We ran PBE on B4P3N (P-43m, #215) and found that its electron effective mass m* is 0.47 mₑ.
When NaIO2Br2 (Cmcm, #63) is calculated with LDA (remark: doubtful), the electron effective mass m* is 0.52 mₑ.
When AgNaBr2 (P3m1, #156) is calculated with r2SCAN, the electron effective mass m* is 0.32 mₑ.
We ran PBE on an isolated sheet of Bi5SbTe9 and found that its electron effective mass m* is 0.09 mₑ.
When NbNa3Se4 (I-43m, #217) is calculated with PBEsol, the electron effective mass m* is 0.91 mₑ.
We ran LDA on ceria (CeO2) (+2% biaxial strain in the (111) plane, other dimensions held) (remark: doubtful) and found that its electron effective mass m* is 3.50 mₑ.
We ran GLLB-SC on Mg2GeO4 (Fd-3m, #227) (+2% biaxial strain in the (110) plane, other dimensions held) and found that its electron effective mass m* is 0.39 mₑ.
We ran PBEsol on Hf2Zr3O10 (C2/m) (+3% shear strain between [001] and [010]) and found that its electron effective mass m* is 0.82 mₑ.
When Na2GeS3 (Cmc2_1, #36) (on the lattice of Ag2GeS3) is calculated with rSCAN (remark: doubtful), the electron effective mass m* is 0.47 mₑ.
When ordered Al0.5In0.5GaO3 (P-3m1, #164) (+1.5% biaxial strain in the (10-10) plane, other dimensions held) is calculated with PBEsol, the electron effective mass m* is 0.21 mₑ.
We ran r2SCAN+D3(BJ)-ATM on YNbO4 (P-4m2) (remark: doubtful) and found that its electron effective mass m* is 0.69 mₑ.
We ran PBE+U on TiLi4O4 (Cmcm, #63) (+1% uniaxial strain along [001], other dimensions held) (remark: doubtful: the k-points may have missed a band edge, or a crossing of bands) and found that its electron effective mass m* is 2.22 mₑ.
We ran LDA on MnMgSeTe (Pmm2, #25) (remark: not the ground state) and found that its electron effective mass m* is 1.41 mₑ.
We ran LDA on ScGe2SbTe5 (P3m1) (+1.2% biaxial strain in the (0001) plane) (remark: doubtful: the gap is so narrow that the bands may be inverted) and found that its electron effective mass m* is 0.19 mₑ.
We ran GLLB-SC on Al2Se3 (R3, #146) (+2.25% biaxial strain in the (0001) plane) and found that its electron effective mass m* is 0.21 mₑ.
When ordered SnS1.25Se0.75 (Cm, #8) is calculated with PBEsol, the electron effective mass m* is 0.36 mₑ.